Simulation summary

Formula	Space group	Case	Method	Computed smallest direct gap [eV]
ZnHfO₃	Pnma	-	optB88-vdW	2.969
Mg3ZnO4	Pmmm	-3% uniaxial strain along [010]	DD-RSH-CAM	7.226
Cs₂KInBr₄	P2/m	-	GGA-PBEsol	3.019
ordered BeS₀.₅Se₀.₅	P4̄m2	uniaxial [110] strain of +0.8%	WC	2.572
InAl₂N₃	I4̄m2	-	ωB97X	8.088
B₄N₂PAs	Pmm2	-	Hartree-Fock+SOC	7.051
BaAl₂SiSe₆	P1	(010) plane strained biaxially by -1.2%	r2SCANh	3.479
Mg₂Cd₂Zn₂Se₅S	C2	-	r2SCAN meta-GGA	1.901